DFT results

Task: estimate the r²SCAN+rVV10 result for GeO [Pbcm].
Answer: mean electron effective mass 0.50 electron masses

Task: estimate the r²SCAN result for NbS [P-6m2].
Answer: interband ε2 (0.5 eV) 14, interband ε2 (0.75 eV) 29, interband ε2 (1 eV) 31, interband ε2 (1.25 eV) 19, interband ε2 (1.5 eV) 9.2 and interband ε2 (2 eV) 7.6